bare W(110), reaction SiH(NMe2)3 → Si(NMe2)3* + H* (SiH(NMe2)3 = tris(dimethylamino)silane) at a full inhibitor layer of aniline (bound by aniline → C6H6N* + ½ H2; 2.0 per nm²), 1.48 nm² cell, gas at 10 Pa | transition-state theory on optB88-vdW//r²SCAN+rVV10 (remark: not checked against measurements; assumes that the H is carried off; its electronic state is in doubt; with estimated vibrations) | log10 of the net rate per site in s⁻¹, ignoring competing reactions (150 °C): -0.5 | log10 of the net rate per site in s⁻¹, ignoring competing reactions (250 °C): -1.2 | log10 of the net rate per site in s⁻¹, ignoring competing reactions (350 °C): -1.6
amorphous Al₂O₃ film surface with an areal OH density of 7.2/nm², reaction O-H* + MoO2Cl2 → O-MoO2Cl* + HCl at a full inhibitor layer of aniline (bound by aniline + OH* → C6H6N* + H2O; 4.5 per nm²), 1.11 nm² supercell, gas pressure 10 Pa | transition-state theory on optB88-vdW//r²SCAN+rVV10 (remark: not checked against measurements; an unconfirmed saddle; one patch of a glass that a learned potential made; the slab has a lower form; with estimated vibrations) | log10 of the net rate per site in s⁻¹, ignoring competing reactions (250 °C): -15.4 | log10 of the net rate per site in s⁻¹, ignoring competing reactions (400 °C): -12.0 | log10 of the net rate per site in s⁻¹, ignoring competing reactions (550 °C): -9.8
amorphous SiO₂ film surface with an areal OH density of 4.1/nm², reaction [C11H19O2]* + RuO4 → [C11H19O2]O2RuO2* at a full inhibitor layer of 2,2,6,6-tetramethyl-3,5-heptanedione (enol) (bound by Hthd + OH* → C11H19O2* + H2O; 1.4 per nm²), less one molecule per cell,, 1.45 nm² supercell, gas pressure 10 Pa | transition-state theory on optB88-vdW//r²SCAN+rVV10 (remark: not checked against measurements; an unconfirmed saddle; one patch of a glass that a learned potential made; other bonds change too; the product can fall back, so it assumes a further step that takes 1 s; the slab has a lower form; with estimated vibrations) | log10 of the net rate per site in s⁻¹, ignoring competing reactions (150 °C): 1.6 | log10 of the net rate per site in s⁻¹, ignoring competing reactions (250 °C): -0.9 | log10 of the net rate per site in s⁻¹, ignoring competing reactions (350 °C): -2.7
bare Ru(0001), reaction Hf(NMe2)4 → Hf(NMe2)3* + NMe2* (Hf(NMe2)4 = tetrakis(dimethylamido)hafnium) at a full inhibitor layer of butanethiol (bound by BuSH → C4H9S* + ½ H2; 5.7 per nm²), 1.57 nm² cell, gas at 10 Pa | transition-state theory on rev-vdW-DF2//r²SCAN+rVV10 (remark: not checked against measurements; a surface atom is drawn up, over an unknown barrier; from a constrained structure, not a true saddle; the final products' energy is unknown; with estimated vibrations) | log10 of the net rate per site in s⁻¹, ignoring competing reactions (150 °C): -88.2 | log10 of the net rate per site in s⁻¹, ignoring competing reactions (250 °C): -72.6 | log10 of the net rate per site in s⁻¹, ignoring competing reactions (350 °C): -62.0
amorphous Si3N4 with 4.3 F and 4.3 NH per nm², reaction N-H* + RuO4 → N-RuO3(OH)*, 1.16 nm² cell, gas at 10 Pa | transition-state theory on r²SCAN+rVV10 (remark: this method missed its lab check on sticking probabilities; a lower path may exist; a structure isn't fully relaxed; its edge-sharing tetrahedra may be unusually reactive; one patch of a glass that a learned potential made; the product can fall back, so it assumes a further step that takes 1 s; the slab has a lower form; with estimated vibrations) | log10 of the net rate per site in s⁻¹, ignoring competing reactions (150 °C): -20.8 | log10 of the net rate per site in s⁻¹, ignoring competing reactions (250 °C): -19.4 | log10 of the net rate per site in s⁻¹, ignoring competing reactions (350 °C): -18.4 | log10 of the net rate per site in s⁻¹, ignoring competing reactions (450 °C): -17.6
bare Cu(111) surface, reaction C5H7O2* + H2 → Hacac + H* at a full inhibitor layer of acetylacetone (enol) (bound by Hacac → C5H7O2* + ½ H2; 2.7 per nm²), 1.48 nm² supercell, gas pressure 10 Pa | transition-state theory on rev-vdW-DF2//r²SCAN+rVV10 (remark: r2SCAN+rVV10 missed its lab check on layers' densities and losses) | log10 of the net rate per site in s⁻¹, ignoring competing reactions (150 °C): -3.7 | log10 of the net rate per site in s⁻¹, ignoring competing reactions (250 °C): -2.5 | log10 of the net rate per site in s⁻¹, ignoring competing reactions (350 °C): -1.7 | log10 of the net rate per site in s⁻¹, ignoring competing reactions (450 °C): -1.1
amorphous HfO₂ film surface with an areal OH density of 6.7/nm², reaction O-H* + MoCl5 → O-MoCl4* + HCl, 1.19 nm² supercell, gas pressure 10 Pa | transition-state theory on optB88-vdW//r²SCAN+rVV10 (remark: r2SCAN+rVV10 missed its lab check on sticking probabilities; includes a rearrangement of the surface; one patch of a glass that a learned potential made; other bonds change too; the saddle may be that of another motion; with estimated vibrations) | log10 of the net rate per site in s⁻¹, ignoring competing reactions (150 °C): 2.6 | log10 of the net rate per site in s⁻¹, ignoring competing reactions (250 °C): 4.0 | log10 of the net rate per site in s⁻¹, ignoring competing reactions (350 °C): 4.1 | log10 of the net rate per site in s⁻¹, ignoring competing reactions (450 °C): 4.1
amorphous TiO2 with 4.1 OH per nm², reaction [C2H5O]* + MoCl5 → Cl* + [C2H5O]MoCl4 at a full inhibitor layer of ethanol (bound by EtOH + OH* → C2H5O* + H2O; 4.1 per nm²), less one molecule per cell,, 1.46 nm² cell, gas at 10 Pa | transition-state theory on optB88-vdW//r²SCAN+rVV10 (remark: not checked against measurements; from a constrained structure, not a true saddle; one patch of a glass that a learned potential made; the adsorbed product is only the whole precursor, with a bridging ligand; the products lie above the transition state; with estimated vibrations) | log10 of the net rate per site in s⁻¹, ignoring competing reactions (250 °C): 4.1 | log10 of the net rate per site in s⁻¹, ignoring competing reactions (400 °C): 4.1 | log10 of the net rate per site in s⁻¹, ignoring competing reactions (550 °C): 3.9
bare Mo(110), reaction [C5H7O2]* + MoCl5 → Cl* + [C5H7O2]MoCl4* at a full inhibitor layer of acetylacetone (enol) (bound by Hacac → C5H7O2* + ½ H2; 3.3 per nm²), 1.54 nm² cell, gas at 10 Pa | transition-state theory on r²SCAN+rVV10 (remark: not checked against measurements; each molecule is taken to wait as the bound ion; from a constrained structure, not a true saddle; the adsorbed precursor is ionized, so this holds only at about one per cell; the product can fall back, so it assumes a further step that takes 1 s; with estimated vibrations) | log10 of the net rate per site in s⁻¹, ignoring competing reactions (250 °C): -3.4 | log10 of the net rate per site in s⁻¹, ignoring competing reactions (400 °C): -3.1 | log10 of the net rate per site in s⁻¹, ignoring competing reactions (550 °C): -4.5